Calculated properties

Compound & System & Functional & Remark & Result \\
\hline
orthorhombic (Pca2_1) Hf0.5Zr0.5O2(001) ferroelectric capacitor with Mo(110) electrodes at zero bias & 8 cation planes thick, ordered alloy, bcc Mo strained to fit the film, abrupt single-domain model, polarization counted from cubic fluorite, with Nb in place of all the outermost cations and 1/2 O added for each outermost cation at its top interface, at the bottom electrode & r2SCAN+rVV10 & this method missed its lab check; includes any change in the interface's bonding & n-type SBH difference between polarization states (away from minus toward the electrode) 0.12 eV; λ_eff 0.010 Å \\
a shorted capacitor of polar (Pca21) Hf0.5Zr0.5O2 (001) between W(110) electrodes & 8 cation planes thick, ordered alloy, bcc W strained to fit the film, abrupt single-domain model, polarization counted from cubic fluorite, with 1/2 O added and 1/2 H added for each outermost cation at its top interface, at the top electrode & RPBE on r2SCAN+rVV10 geometries & the same calculation in r2SCAN+rVV10 missed its lab check; includes any change in the interface's bonding & n-type SBH difference between polarization states (away from minus toward the electrode) -0.11 eV \\